DFT results

ordered Cd0.5Zn0.5S (space group P-4m2) was studied in r2SCAN meta-GGA, where its lattice constant a equals 3.957 Å, its lattice constant c equals 5.709 Å, its density equals 4.494 g/cm³, its mean distance to the nearest neighbour equals 2.398 Å, its shortest distance from S to its first shell of neighbours equals 2.354 Å and its longest distance from S to its first shell of neighbours equals 2.531 Å.
Within r2SCAN meta-GGA, ordered In0.5Al0.5P0.25Sb0.75 (space group R3m) (-2% biaxial strain in the (0001) plane) is found to have a lattice constant a of 4.288 Å, a lattice constant c of 43.62 Å, a density of 4.876 g/cm³, a mean distance to the nearest neighbour of 2.603 Å, a shortest distance from Al to its first shell of neighbours of 2.379 Å and a longest distance from Al to its first shell of neighbours of 2.654 Å.
Within r2SCAN+rVV10, ordered Sn0.5Ge0.5Se0.5Te0.5 (space group P21/m) (+2% uniaxial strain along [010]) is found to have a lattice constant a of 4.745 Å, a lattice constant b of 4.177 Å, a lattice constant c of 11.41 Å, a density of 5.842 g/cm³, a mean distance to the nearest neighbour of 2.699 Å and a shortest distance from Te to its first shell of neighbours of 2.780 Å.
MoNi5 (space group P-1) was studied in r2SCAN meta-GGA, where its lattice constant a equals 3.522 Å, its lattice constant b equals 4.382 Å, its lattice constant c equals 5.039 Å, its density equals 9.635 g/cm³, its mean distance to the nearest neighbour equals 2.485 Å and its mean distance from Mo to its 12 nearest neighbours equals 2.512 Å.
Within GGA-PBEsol, ordered FeSn0.5Si0.5 (space group Immm) is found to have a lattice constant a of 4.144 Å, a lattice constant b of 4.129 Å, a lattice constant c of 5.849 Å, a density of 8.579 g/cm³, a mean distance to the nearest neighbour of 2.529 Å and a mean distance from Si to its 8 nearest neighbours of 2.533 Å.
Within r2SCAN+rVV10, Ti4ZrS5Se5 (space group P3m1) is found to have a lattice constant a of 3.533 Å, a lattice constant c of 29.67 Å, a density of 4.337 g/cm³ and a mean distance to the nearest neighbour of 2.502 Å.
Within r2SCAN+rVV10, Hf2ZrSe4Te2 (space group P3m1) (at 1 GPa) is found to have a lattice constant a of 3.802 Å, a lattice constant c of 18.92 Å, a density of 7.146 g/cm³, a mean distance to the nearest neighbour of 2.715 Å, a shortest distance from Te to its first shell of neighbours of 2.871 Å and a longest distance from Te to its first shell of neighbours of 2.895 Å.
LaMgNi2Ga2 (space group C2/m) was studied in GGA-PBEsol, where its lattice constant a equals 7.248 Å, its lattice constant b equals 4.184 Å, its lattice constant c equals 6.952 Å, its density equals 6.616 g/cm³, its mean distance to the nearest neighbour equals 2.597 Å and its mean distance from Mg to its 12 nearest neighbours equals 2.721 Å.
Within r2SCAN meta-GGA, V5Mo (space group P-3m1) (-1.2% biaxial strain in the (0001) plane) is found to have a lattice constant a of 4.201 Å, a lattice constant c of 5.315 Å, a density of 7.167 g/cm³, a mean distance to the nearest neighbour of 2.568 Å, a shortest distance from V to its first shell of neighbours of 2.558 Å and a longest distance from V to its first shell of neighbours of 3.047 Å.
delafossite ScCuO2 (space group R-3m) was studied in r2SCAN meta-GGA, where its lattice constant a equals 3.224 Å, its lattice constant c equals 17.10 Å, its density equals 4.548 g/cm³, its mean distance to the nearest neighbour equals 1.902 Å, its shortest distance from Sc to its first shell of neighbours equals 2.123 Å and its longest distance from Sc to its first shell of neighbours equals 2.123 Å. In the lab, it shows a = 3.22, c = 17.099 Å (delafossite).
CaMg5As4 (space group P-3m1) was studied in r2SCAN meta-GGA, where its lattice constant a equals 4.304 Å, its lattice constant c equals 13.86 Å, its density equals 3.446 g/cm³ and its mean distance to the nearest neighbour equals 2.696 Å.
VNi2Si3 (space group P-4m2) was studied in r2SCAN meta-GGA, where its lattice constant a equals 3.785 Å, its lattice constant c equals 5.533 Å, its density equals 5.293 g/cm³ and its mean distance to the nearest neighbour equals 2.337 Å.
Al2Se3 (space group Cc) (-2% biaxial strain in the (001) plane) was studied in r2SCAN meta-GGA, where its lattice constant a equals 11.58 Å, its lattice constant b equals 6.641 Å, its lattice constant c equals 7.395 Å, its density equals 3.940 g/cm³, its mean distance to the nearest neighbour equals 2.352 Å and its shortest distance from Al to its first shell of neighbours equals 2.303 Å. When unstrained Al2Se3 (monoclinic, Cc) is measured, the density is 3.91 g/cm³.
Within r2SCAN meta-GGA, CoNiCu4 (space group P4/mmm) is found to have a lattice constant a of 2.476 Å, a lattice constant c of 10.92 Å, a density of 9.218 g/cm³, a mean distance to the nearest neighbour of 2.476 Å and a mean distance from Co to its 12 nearest neighbours of 2.524 Å.
Within r2SCAN meta-GGA, Nb2WMo4 (space group R3m) is found to have a lattice constant a of 4.510 Å, a lattice constant c of 19.37 Å, a density of 11.00 g/cm³ and a mean distance to the nearest neighbour of 2.743 Å.
Within r2SCAN+D3(BJ), O1-NiO2 (space group P-3m1) (-0.75% uniaxial strain along [1-100]) is found to have a lattice constant a of 2.766 Å, a lattice constant c of 4.361 Å, a density of 5.188 g/cm³, a mean distance to the nearest neighbour of 1.856 Å, a shortest distance from O to its first shell of neighbours of 1.856 Å and a longest distance from O to its first shell of neighbours of 1.861 Å.
TiIrRhIn (space group I-4m2) (+0.5% biaxial strain in the (001) plane) was studied in r2SCAN meta-GGA, where its lattice constant a equals 4.241 Å, its lattice constant c equals 6.965 Å, its density equals 12.14 g/cm³, its mean distance to the nearest neighbour equals 2.744 Å, its shortest distance from Ti to its first shell of neighbours equals 2.744 Å and its longest distance from Ti to its first shell of neighbours equals 2.999 Å.
Within r2SCAN meta-GGA, cristobalite-type PNO (space group I212121) (-1.6% uniaxial strain along [100]) is found to have a lattice constant a of 4.375 Å, a lattice constant b of 4.747 Å, a lattice constant c of 7.071 Å, a density of 2.759 g/cm³, a mean distance to the nearest neighbour of 1.574 Å and a shortest distance from P to its first shell of neighbours of 1.564 Å.
AlBAs2 (space group P-4m2) (-1% biaxial strain in the (001) plane) was studied in r2SCAN meta-GGA, where its lattice constant a equals 3.623 Å, its lattice constant c equals 5.450 Å, its density equals 4.355 g/cm³, its mean distance to the nearest neighbour equals 2.211 Å, its shortest distance from B to its first shell of neighbours equals 2.150 Å and its longest distance from B to its first shell of neighbours equals 2.150 Å.
Within r2SCAN meta-GGA, Y4AsP2Se (space group P2/m) (+1.5% biaxial strain in the (001) plane) is found to have a lattice constant a of 7.119 Å, a lattice constant b of 4.109 Å, a lattice constant c of 6.980 Å, a density of 4.939 g/cm³, a mean distance to the nearest neighbour of 2.853 Å and a shortest distance from Se to its first shell of neighbours of 2.946 Å.
ordered In0.5Ga0.5N (space group P3m1) (at 1.5 GPa) was studied in r2SCAN meta-GGA, where its lattice constant a equals 3.354 Å, its lattice constant c equals 5.496 Å, its density equals 6.593 g/cm³, its mean distance to the nearest neighbour equals 1.992 Å, its shortest distance from In to its first shell of neighbours equals 2.101 Å and its longest distance from In to its first shell of neighbours equals 2.171 Å.
Within GGA-PBEsol, K2NaZnF6 (space group I4/m) is found to have a lattice constant a of 5.848 Å, a lattice constant c of 8.331 Å, a density of 3.270 g/cm³ and a mean distance to the nearest neighbour of 2.138 Å.
Within HSE06 hybrid DFT, SrCaMgPAs (space group Cmc21) (at 0.5 GPa) is found to have a lattice constant a of 4.301 Å, a lattice constant b of 16.58 Å, a lattice constant c of 7.213 Å, a density of 3.330 g/cm³, a mean distance to the nearest neighbour of 2.750 Å and a shortest distance from Sr to its first shell of neighbours of 3.073 Å.
Within rVV10, MoSn2S6 (space group R-3) is found to have a lattice constant a of 6.490 Å, a lattice constant c of 16.55 Å, a density of 4.337 g/cm³ and a mean distance to the nearest neighbour of 2.492 Å.